Calculated properties

When interstitial gold in ordered ZnGa₀.₇₅Al₁.₂₅O₄ (P1) is calculated with r2SCAN, against HSE06's band edges, the depth ΔE of the deepest defect level from the closer of E_c and E_v is 0.10 eV.
When interstitial hydrogen in Bi₂Se₂S (Pnma) is calculated with r2SCAN+rVV10, against HSE06's band edges, the depth ΔE of the deepest defect level from the closer of E_c and E_v is 0.14 eV, the E_C − E_D is 0.14 eV, the acceptor ionization energy is 1.40 eV and the formation energy of interstitial H⁺ with the Fermi level at the valence band maximum is -0.14 eV.
We ran r2SCAN, against HSE06's band edges on a rubidium substitutional on strontium in strontium oxide SrO₃ (Aea2) and found that its depth ΔE of the deepest defect level from the closer of E_c and E_v is 1.45 eV, its acceptor ionization energy is 1.45 eV, its classical capture barrier is 0.72 eV and its acceptor-related emission peak energy is 1.85 eV.
We ran a hydrogen-like model (on r2SCAN+rVV10's band mass) on interstitial hydrogen in AgIn₃As₂S₂ (P4̄m2) (remark: a hydrogen-like estimate) and found that its depth ΔE of the deepest defect level from the closer of E_c and E_v is 0.01 eV and its E_C − E_D is 0.01 eV.
When interstitial gold in SrAcAlTiO₆ (R3m) is calculated with r2SCAN, against HSE06's band edges, the depth ΔE of the deepest defect level from the closer of E_c and E_v is 2.04 eV.
We ran r2SCAN+rVV10, against HSE06's band edges on interstitial Cl in Al2Si4O10(O2) (P-1) and found that its depth ΔE of the deepest defect level from the closer of E_c and E_v is 2.00 eV, its E_C − E_D is 4.93 eV and its acceptor ionization energy is 2.00 eV.
We ran r2SCAN+rVV10, against HSE06's band edges on interstitial H in TaS2Cl2 (P-1) and found that its depth ΔE of the deepest defect level from the closer of E_c and E_v is 0.98 eV, its acceptor ionization energy is 0.98 eV and its formation energy of interstitial H⁺ with the Fermi level at the valence band maximum is 1.49 eV.
When interstitial hydrogen in MgBe₃Po₂Te₂ (Pmm2) is calculated with r2SCAN+rVV10, against HSE06's band edges, the depth ΔE of the deepest defect level from the closer of E_c and E_v is 0.52 eV, the E_C − E_D is 1.74 eV, the acceptor ionization energy is 0.52 eV and the formation energy of interstitial H⁺ with the Fermi level at the valence band maximum is 1.42 eV.
When interstitial hydrogen in cadmium beryllium telluride CdBe₄Te₅ (Cmc2₁) is calculated with r2SCAN+rVV10, against HSE06's band edges, the depth ΔE of the deepest defect level from the closer of E_c and E_v is 0.69 eV, the E_C − E_D is 2.00 eV, the acceptor ionization energy is 0.69 eV and the formation energy of interstitial H⁺ with the Fermi level at the valence band maximum is 1.38 eV.
We ran r2SCAN, against HSE06's band edges on a nitrogen substitutional on oxygen in Cu₂GeO₃ (Cc) and found that its depth ΔE of the deepest defect level from the closer of E_c and E_v is 0.24 eV and its E_A − E_V of the dopant is 1.31 eV.
We ran r2SCAN, against HSE06's band edges on a selenium substitutional on bromine in Sr₃SbBr₃ (I4₁32) and found that its depth ΔE of the deepest defect level from the closer of E_c and E_v is 0.71 eV, its acceptor ionization energy is 0.71 eV, its classical capture barrier is 0.59 eV and its acceptor-related emission peak energy is 1.07 eV.
We ran a hydrogen-like model (on r2SCAN+rVV10's band mass) on Cu on Ge's site in hexagonal Bi2Ge2Te5 (P-3m1) (remark: a hydrogen-like estimate) and found that its depth ΔE of the deepest defect level from the closer of E_c and E_v is 0.00 eV and its E_A − E_V for Cu is 0.00 eV.
We ran a hydrogen-like model (on r2SCAN+rVV10's band mass) on an aluminum substitutional on tin in ordered ZnSnSb₀.₅P₁.₅ (C2) (remark: a hydrogen-like estimate) and found that its depth ΔE of the deepest defect level from the closer of E_c and E_v is 0.02 eV and its E_A − E_V for Al is 0.02 eV.
We ran r2SCAN+rVV10, against HSE06's band edges on a palladium substitutional on silver in silver mercury tin selenide Ag₄Hg₃Sn₂Se₉ (P1) and found that its depth ΔE of the deepest defect level from the closer of E_c and E_v is 0.44 eV, its E_C − E_D is 0.56 eV, its acceptor ionization energy is 0.88 eV, its classical capture barrier is 0.58 eV and its acceptor-related emission peak energy is 0.47 eV.
When interstitial hydrogen in ordered Ga₀.₇₅Al₀.₂₅Sb (P4̄3m) is calculated with r2SCAN+rVV10, against HSE06's band edges, the depth ΔE of the deepest defect level from the closer of E_c and E_v is 0.40 eV, the E_C − E_D is 0.66 eV, the acceptor ionization energy is 0.40 eV and the formation energy of interstitial H⁺ with the Fermi level at the valence band maximum is 1.63 eV.
We ran r2SCAN+rVV10, against HSE06's band edges on an antimony substitutional on tellurium in ordered Cd₀.₅Zn₀.₅Te (P4̄m2) and found that its depth ΔE of the deepest defect level from the closer of E_c and E_v is 0.60 eV, its acceptor ionization energy is 0.60 eV, its classical capture barrier is 1.18 eV and its acceptor-related emission peak energy is 1.01 eV.
We ran r2SCAN, against HSE06's band edges on an iron substitutional on aluminum in CuZnAl₂GeSi₂BN₈ (P2) and found that its depth ΔE of the deepest defect level from the closer of E_c and E_v is 1.39 eV and its acceptor ionization energy is 2.24 eV.
When a phosphorus substitutional on sulfur in cadmium beryllium sulfide CdBeS₂ (P4₁2₁2) is calculated with r2SCAN+rVV10, against HSE06's band edges, the depth ΔE of the deepest defect level from the closer of E_c and E_v is 1.30 eV, the E_C − E_D is 2.43 eV, the acceptor ionization energy is 1.30 eV, the classical capture barrier is 1.46 eV and the acceptor-related emission peak energy is 1.74 eV.
When Be on Al's site in Al2SbP (I-42d) is calculated with a hydrogen-like model (on r2SCAN+rVV10's band mass) (remark: a hydrogen-like estimate), the depth ΔE of the deepest defect level from the closer of E_c and E_v is 0.06 eV and the acceptor ionization energy is 0.06 eV.
When N on O's site in Cu2GaAlO4 (P2/c) is calculated with r2SCAN, against HSE06's band edges, the depth ΔE of the deepest defect level from the closer of E_c and E_v is 0.62 eV and the acceptor ionization energy is 0.62 eV.
We ran r2SCAN, against HSE06's band edges on an arsenic substitutional on selenium in ordered BeSe₀.₇₅S₀.₂₅ (Pmn2₁) and found that its depth ΔE of the deepest defect level from the closer of E_c and E_v is 1.15 eV, its acceptor ionization energy is 1.15 eV, its classical capture barrier is 3.93 eV and its acceptor-related emission peak energy is 2.61 eV.
We ran r2SCAN+rVV10, against HSE06's band edges on interstitial hydrogen in In₇AsP₆ (I4̄m2) and found that its depth ΔE of the deepest defect level from the closer of E_c and E_v is 0.17 eV, its E_C − E_D is 0.17 eV, its acceptor ionization energy is 1.06 eV and its formation energy of interstitial H⁺ with the Fermi level at the valence band maximum is 0.95 eV.
We ran r2SCAN+rVV10, against HSE06's band edges on a silicon substitutional on gallium in digallium tritelluride (Cc) and found that its depth ΔE of the deepest defect level from the closer of E_c and E_v is 0.45 eV, its Si donor ionization energy is 0.45 eV and its acceptor ionization energy is 0.90 eV.
When interstitial hydrogen in GeAs₂Te₄ (R3̄m) is calculated with r2SCAN+rVV10, against HSE06's band edges, the depth ΔE of the deepest defect level from the closer of E_c and E_v is 0.10 eV, the E_C − E_D is 0.10 eV, the acceptor ionization energy is 0.34 eV and the formation energy of interstitial H⁺ with the Fermi level at the valence band maximum is 1.42 eV.